{"compound": "Cu2ZrO3", "space_group": "P1", "method": "DFT-r2SCAN", "magnetization M [Bohr magnetons per atom]": 0.0}
{"compound": "LuMn4Si3N", "space_group": "Cmcm", "method": "DFT-r2SCAN", "magnetization M [Bohr magnetons per atom]": 1.1}
{"compound": "AgTiO2", "space_group": "Cmc21", "method": "r2SCAN+U", "magnetization M [Bohr magnetons per atom]": 0.0}
{"compound": "AlB8", "space_group": "R-3m", "method": "DFT-r2SCAN", "magnetization M [Bohr magnetons per atom]": 0.0}
{"compound": "CoS", "space_group": "Pa-3", "method": "DFT-r2SCAN", "magnetization M [Bohr magnetons per atom]": 0.0}
{"compound": "CaPtOF2", "space_group": "Pmm2", "method": "DFT-r2SCAN", "magnetization M [Bohr magnetons per atom]": 0.0}
{"compound": "WFeC", "space_group": "Pnma", "method": "DFT-r2SCAN", "remark": "the magnetic order is undecided", "magnetization M [Bohr magnetons per atom]": 0.0}
{"compound": "PdTe6O13", "space_group": "R-3", "method": "HSE06+D3", "magnetization M [Bohr magnetons per atom]": 0.0}
{"compound": "Sr3Nb2As4", "space_group": "P-4m2", "method": "DFT-r2SCAN", "magnetization M [Bohr magnetons per atom]": 0.0}
{"compound": "Lu2Zn2O5", "space_group": "P42/m", "method": "DFT-r2SCAN", "magnetization M [Bohr magnetons per atom]": 0.0}
{"compound": "TiO(SO3)", "space_group": "R-3m", "method": "r2SCAN+U+rVV10", "magnetization M [Bohr magnetons per atom]": 0.0}
{"compound": "LaAlSi2", "space_group": "P-3m1", "method": "DFT-r2SCAN", "magnetization M [Bohr magnetons per atom]": 0.0}
{"compound": "CdBe2O3", "space_group": "Pm", "method": "DFT-r2SCAN", "magnetization M [Bohr magnetons per atom]": 0.0}
{"compound": "Sr2ZnGeS5", "space_group": "Pbca", "method": "DFT-r2SCAN", "magnetization M [Bohr magnetons per atom]": 0.0}
{"compound": "Mn2Co4Ga", "space_group": "R-3m", "method": "DFT-r2SCAN", "magnetization M [Bohr magnetons per atom]": 1.6}
{"compound": "SrCaPd2O5", "space_group": "P21212", "method": "DFT-r2SCAN", "magnetization M [Bohr magnetons per atom]": 0.0}
{"compound": "TlOsO4", "space_group": "I41/amd", "method": "DFT-r2SCAN", "magnetization M [Bohr magnetons per atom]": 0.0}
{"compound": "PbSnSe2", "space_group": "R-3m", "method": "r2SCAN+rVV10", "magnetization M [Bohr magnetons per atom]": 0.0}
{"compound": "Nb3V2Ge", "space_group": "Fd-3m", "method": "DFT-r2SCAN", "magnetization M [Bohr magnetons per atom]": 0.0}
{"compound": "SrAl3Ge2", "space_group": "P-6m2", "method": "DFT-r2SCAN", "magnetization M [Bohr magnetons per atom]": 0.0}
{"compound": "Ba2MoN2", "space_group": "I4/m", "method": "DFT-r2SCAN", "remark": "the magnetic order is undecided", "magnetization M [Bohr magnetons per atom]": 0.1}
{"compound": "SnSi3", "space_group": "C2", "method": "DFT-r2SCAN", "magnetization M [Bohr magnetons per atom]": 0.0}
{"compound": "KZn2Po2", "space_group": "P21/c", "method": "DFT-r2SCAN", "magnetization M [Bohr magnetons per atom]": 0.0}
{"compound": "Nb3Mn20C6", "space_group": "Fm-3m", "method": "DFT-r2SCAN", "magnetization M [Bohr magnetons per atom]": 0.0}